Simulation summary

| Crystal | Symmetry | Case | Method | Remark | Result |
|---|---|---|---|---|---|
| monoclinic CuP2 | P2_1/c | neutral interstitial phosphorus (P_i), 24-atom supercell | PBEsol | - | largest shift of a host atom 1.307 Å |
| tetragonal ordered In0.5Ga0.25Al0.25N | P-42m | lead incorporated on the gallium sublattice (PbGa), substituted fraction x = 1/4 | LDA | doubtful: it includes the strain energy of another functional's geometry | substitution energy 3.14 eV |
| Nb3Ru5B2 | P4/mbm | - | optPBE-vdW | - | density of states within about 0.4 eV of the Fermi level 0.332 states/eV per atom |
| TiIrAu | C2/m | - | SOGGA | - | density of states within about 0.4 eV of the Fermi level 0.604 states/eV per atom |
| orthorhombic GaLaSe2 | Cmcm | (110) facet, 8.2 Å thick layer | PBEsol | - | calculated band gap 0.00 eV |
| β-GaS | P6_3/mmc | antimony incorporated on the sulfur sublattice (SbS), substituted fraction x = 1/16 | HSE06+D3(BJ) | - | calculated gap between filled and empty levels 0.000 eV |
| rhombohedral Sb4Te3 | R-3m | selenium incorporated on the tellurium sublattice (SeTe) (site 1 of 3), Se doping level: 16.7% | rVV10 | - | lattice constant a 4.372 Å; lattice constant c 84.01 Å; mean distance from the doped site to its 6 nearest neighbours 3.092 Å; change in volume per atom -2.107 % |
| monoclinic AlCa6Zn | C2/m | - | LDA | - | density of states within about 0.4 eV of the Fermi level 0.906 states/eV per atom |